Simulation summary

Calculations on a Cd-for-Ag substitution in Ag2Al5Sr [Immm] (on 1 of 8 sublattice sites) with AM05 (remark: doubtful: it includes the strain energy of another functional's geometry) yield a substitutional energy of 0.65 eV.
With LAK, we obtain for a Mo-for-Al substitution (13-fold site) in Al2Fe3Si3 [P-1] (on 1 of 8 sublattice sites) (remark: doubtful) a M_tot per cell of 3 Bohr magnetons and a maximum local spin moment of 1.586 Bohr magnetons.
Calculations on the (1 0 0) CuHf2In surface [I4/mmm] (film thickness 8.8 Å) with HSE06 hybrid DFT yield a computed bandgap of 0.00 eV.
Calculations on the (3 1 1) Mn3Pt surface [Pm-3m] (film thickness 4.3 Å) with HSEsol (remark: doubtful) yield a workfunction of 4.24 eV.